Calculated properties

| Formula | Case | Theory | Remark | Weight of the assigned motion in the band [%] |
|---|---|---|---|---|
| amorphous Si3N4 surface carrying 4.3 × 10¹⁴ NH2/cm² and 4.3 × 10¹⁴ NH/cm² | band of the rock of NH2 bonded to Si (the lower in wavenumber of 2 such; 4 modes per cell), 1.2 nm² surface cell | r2SCAN+rVV10 | one small patch, and a learned potential made the glass | 75 |
| a-SiO2 surface at a coverage of 4.1 OH/nm² | band of the bend of OH bonded to Si (mixed with the rock of CH2 bonded to C and N; rock of CH3 bonded to C; the 2nd highest in wavenumber of 3 such; 2 modes per cell) at the reacting site after the step O-H* + Hf(NEtMe)4 → O-Hf(NEtMe)3* + HNEtMe, 1.5 nm² surface cell | r2SCAN+rVV10 | one small patch, and a learned potential made the glass; the product may have lower forms | 33 |
| bare Si(001) slab with the (2×1) reconstruction | band of the symmetric Ge-Si stretch of SiH2 bonded to two Ge (one mode per cell) at the reacting site after the step SiH2(g) → SiH2* (at neighbouring atoms of two dimers in one row (bare Ge and bare Ge)), 2.4 nm² surface cell | r2SCAN+rVV10 | the product may have lower forms; less sure, as it couples to atoms that were held | 74 |